DFT results

compound; space group; system; functional; remark; formation energy [eV]
Au2CuTe4; C2/m, #12; B_i^{0}, 28-atom host supercell, chemical potentials taken from the elemental phases; DFT (r2SCAN); doubtful: it includes the strain energy of another functional's geometry; 2.4
HgC4N2H4Br2; C2/m, #12; C_N^{0}, 26-atom host supercell, chemical potentials taken from the elemental phases; DFT-LDA; doubtful: it includes the strain energy of another functional's geometry; 2.4
SnGaY2Ge; P2_1/m, #11; Va_Ga^{0}, 30-atom host supercell, chemical potentials taken from the elemental phases; DFT-LDA; doubtful: it includes the strain energy of another functional's geometry; 1.3
Cu2AgSbTe4; I-42m, #121; Va_Ag^{0}, 40-atom host supercell, chemical potentials taken from the elemental phases; DFT (PBEsol); -; 0.4